According to PBEsol ΔSCF on r2SCAN+rVV10 geometries, an O atom (in C4H10AlO4; bonded to 2 O) of the adsorbed product of the step O-AlMe(OiPr)* + O3 → O-Al(OiPr)(CH2-OOOH)* (earlier: AlMe2(OiPr) monomer binds at O-H and loses Me as CH4) on α-cristobalite SiO2(101) surface with 4.9 single silanol groups per nm² (adsorbate coverage of 0.61 per nm²) (remark: its lab check passed, but had no case like this; the product may have lower forms; less sure, as electrons probably drifted into a level that the hole pulls down) has an EB(O 1s) (adsorbate-free surface E_vac = 0, calibrated to one experimental line) of 541.15 eV and an oxygen 1s core-electron binding energy shift (ΔCEBE) from the same level in the substrate of 3.21 eV.